Within GW (G0W0 from r2SCAN), Lu2O4 (C2/m, #12) is found to have a calculated minimum direct band gap of 6.72 eV, a bandgap calculated with spin–orbit coupling (SOC) of 6.51 eV and a calculated direct band gap with SOC of 6.66 eV.
The 197Au Mössbauer spectrum of Au2Ho2Sn (P4_2/mnm, #136) was studied in DFT (r2SCAN), where its quadrupolar splitting for Au equals -1.05 mm/s, its electric field gradient (EFG) V_zz at gold nuclei equals -9.59 ×10²¹ V/m² and its EFG asymmetry (Au) equals 0.41.
Sr2TaVO6 (I4/m) was studied in r2SCAN+SOC, where its orbital contribution to the V magnetic moment with spins oriented along [0.82 1 0] equals -0.057 μB.
The 193Ir Mössbauer spectrum of Li2PaIrO6 (R-3) was studied in DFT (r2SCAN), where its quadrupolar splitting for Ir equals 3.15 mm/s, its electric field gradient (EFG) V_zz at iridium nuclei equals 20.3 ×10²¹ V/m² and its EFG asymmetry (Ir) equals 0.13.
Within r2SCAN+rVV10 with HSE06 band edges, a vertical PbBi2Te4/WSi2N4 heterostructure of monolayers (remark: this method failed a lab check: barrier for holes) is found to have a band offset VBM(WSi2N4) − VBM(PbBi2Te4) of -0.203 eV.
Within r2SCAN+U+rVV10, Fe2HgI8Rb (P1, #1) is found to have a net spin moment of 0.00 μ_B/atom.
the GaAs/Al0.375Ga0.625P0.8125Sb0.1875 interface on GaAs(110) was studied in HSE06+SOC (remark: the electron barrier from the first layer into the second and hole barrier from the first layer into the second missed their lab checks), where its band offset CBM(Al0.375Ga0.625P0.8125Sb0.1875) − CBM(GaAs) equals 0.178 eV.
Within DFT (r2SCAN), Au3Ba8Pt (C222, #21) is found to have an electric field gradient (EFG) V_zz at platinum nuclei of -1.84 ×10²¹ V/m² and an EFG asymmetry (Pt) of 0.33.
CuIr2Rh6 (C2/m, #12) was studied in DFT (r2SCAN), where its electric field gradient (EFG) V_zz at iridium nuclei equals -3.96 ×10²¹ V/m², its EFG asymmetry (Ir) equals 0.58, its magnitude of the Ir quadrupole coupling constant equals 78.1 MHz and its position of the highest-frequency peak in the iridium NQR spectrum equals 41.2 MHz.
Cr6MgP4 (P-6m2, #187) was studied in r2SCAN+SOC, where its MAE per unit volume equals 0.24 MJ/m³ and its MCA energy equals 0.038 meV per magnetic atom.
Within GW (G0W0 from r2SCAN), zinc oxide (P6_3mc, #186) is found to have a calculated minimum direct band gap of 2.99 eV, a bandgap calculated with spin–orbit coupling (SOC) of 2.97 eV and a calculated direct band gap with SOC of 2.97 eV. In experiments on ZnO (wurtzite, P63mc), the band gap is 3.2 eV and the band gap is 3.37 eV (bulk).
Within DFT (r2SCAN), CoIr2Ni3 (Fddd, #70) is found to have an EFG asymmetry (Co) of 0.60, an electric field gradient (EFG) V_zz at iridium nuclei of -2.29 ×10²¹ V/m² and an EFG asymmetry (Ir) of 0.82.
copper gallium telluride (P3m1, #156) was studied in HSE06+SOC, where its Seebeck coefficient at zero doping and T = 300 K equals -24 μV K⁻¹, its Seebeck coefficient at zero doping and T = 600 K equals -31 μV K⁻¹ and its Seebeck coefficient at zero doping and T = 900 K equals -55 μV K⁻¹.
a monoclinic Ni3Sn4(100)/rhombohedral Ga2O3(01-12) junction was studied in r2SCAN+rVV10, where its interfacial dipole shift equals -0.18 eV.
Within DFT (r2SCAN), AuMg3Pd2Y3 (P-62m, #189) is found to have an electric field gradient (EFG) V_zz at gold nuclei of 6.81 ×10²¹ V/m² and an EFG asymmetry (Au) of 0.00.
Within DFT (r2SCAN), the neutral Pd vacancy in Ni3PdSi4 (P2_1/m, #11) (Pd-rich) is found to have an E_f (unrelaxed) of 2.69 eV.
Within r2SCAN+rVV10, the 193Ir Mössbauer spectrum of Ba6IrO2 (C2/c, #15) is found to have a quadrupolar splitting for Ir of 1.55 mm/s, an electric field gradient (EFG) V_zz at iridium nuclei of 9.42 ×10²¹ V/m² and an EFG asymmetry (Ir) of 0.64.
Mn2Se6Ta (C2/m, #12) was studied in r2SCAN+SOC, where its MAE per unit volume equals 0.14 MJ/m³, its MCA energy equals 0.085 meV per magnetic atom, its anisotropy field equals 0.85 T and its magnetic hardness parameter √(K/(μ₀M_s²)) equals 1.03.
Within r2SCAN+SOC, cementite-type tricobalt carbide is found to have a MAE per unit volume of 0.71 MJ/m³, a MCA energy of 0.053 meV per magnetic atom, an anisotropy field of 1.4 T, a magnetic hardness parameter √(K/(μ₀M_s²)) of 0.74 and a theoretical (BH)_max of 322 kJ/m³.
Within DFT (r2SCAN), Ca2Pt2Sr3 (C2/m, #12) is found to have an electric field gradient (EFG) V_zz at platinum nuclei of 6.00 ×10²¹ V/m² and an EFG asymmetry (Pt) of 0.88.
Fe15Ge (Cmmm, #65) was studied in r2SCAN+SOC, where its MAE per unit volume equals 0.17 MJ/m³, its MCA energy equals 0.014 meV per magnetic atom, its anisotropy field equals 0.18 T, its magnetic hardness parameter √(K/(μ₀M_s²)) equals 0.19 and its theoretical (BH)_max equals 320 kJ/m³.
Within DFT (r2SCAN), the 197Au Mössbauer spectrum of AuCaSn2 (Cmcm, #63) is found to have a quadrupolar splitting for Au of 0.85 mm/s, an electric field gradient (EFG) V_zz at gold nuclei of 6.93 ×10²¹ V/m² and an EFG asymmetry (Au) of 0.99.
Ba3S2 (R-3m) was studied in r2SCAN+rVV10, where its resistivity–mean free path product along the worst axis equals 155 ×10⁻¹⁶ Ω m².
AlAuPd (P-1, #2) was studied in DFT (r2SCAN), where its EFG asymmetry (Pd) equals 0.12, its electric field gradient (EFG) V_zz at gold nuclei equals -11.9 ×10²¹ V/m² and its EFG asymmetry (Au) equals 0.72.
Within DFT (r2SCAN), F12Hg4Rb3 (Im-3, #204) is found to have a magnitude of the Hg quadrupole coupling constant of 64.7 MHz and a position of the highest-frequency peak in the mercury NQR spectrum of 32.4 MHz.
Within HSE06+SOC, mobile electrons in As2SSe2 (C2/m, #12) is found to have a (S²σ/τ)_max at T = 900 K subject to abs(S) ≥ 100 μV/K of 31 ×10¹⁰ W/(m K² s).
W incorporated on the Sb sublattice in Li3O6SbZn2 (C2/m, #12) (in the growth that favours it most) was studied in r2SCAN with HSE06 band edges, where its formation energy for E_F in the middle of the band gap equals 0.67 eV.
Within r2SCAN+SOC, holes in Cu2O2Se2Sr2Zn (I4/mmm, #139) (remark: The undoped crystal's own electrons and holes change the coefficient by 10 μV/K or more up to 10¹⁸ per cm³ at 900 K, and the second set's often at heavier doping and lower temperature too. Those values hang on the gap, and on giving electrons and holes the same relaxation time. r2SCAN usually makes a gap too narrow. HSE06 gives these bands a gap of 1.86 eV) is found to have a (S²σ/τ)_max at T = 300 K subject to abs(S) ≥ 100 μV/K of 12 ×10¹⁰ W/(m K² s).
AmO8Sr6 (Fm-3m, #225) was studied in r2SCAN shifted to the HSE06 gap, where its energy at which direct absorption first reaches 10 per micrometre equals 2.77 eV.
Within r2SCAN+SOC, CrFe2Pd8 (C2/m, #12) is found to have a m_orb(Cr) for M ∥ b of 0.013 μB, a m_orb(Fe) for M ∥ b of 0.059 μB, an orbital contribution to the Cr magnetic moment with spins oriented along [0.06 0 1] of 0.009 μB and an orbital contribution to the Fe magnetic moment with spins oriented along [0.06 0 1] of 0.061 μB.
Cu2PtSn (Pmmn, #59) was studied in DFT (r2SCAN), where its electric field gradient (EFG) V_zz at platinum nuclei equals -7.22 ×10²¹ V/m² and its EFG asymmetry (Pt) equals 0.57.
Within DFT (r2SCAN), K2O8PdS2 (P-1, #2) (at 300 K) is found to have a phonon thermal conductivity along the a axis of 2.2 W/(m K) and a κ_L along c of 0.87 W/(m K).